Computed values

Compound  Space group  Case  Theory  Remark  Result
MoNbS2Se2  P3m1, No. 156  -  PBE+D3(BJ)  -  enthalpy of formation -0.91 eV/atom
InGaZnO4  R3m  -0.5% uniaxial strain along [11-20]  PBE+D3(BJ)  -  hole eff. mass (directional harmonic avg.) 0.975 m_e; strain energy Es 0.136 meV per atom; longitudinal stress in uniaxial tension (+) or compression (−) -0.736 GPa
MoTaS2Te2  P3m1, No. 156  at a pressure of 2 GPa  r2SCAN+rVV10  -  computed energy gap 0.00 eV
MnInO3 (indium manganite)  R3m, No. 160  -  PBE  not the ground state  total magnetic moment per atom 0.80 μB per atom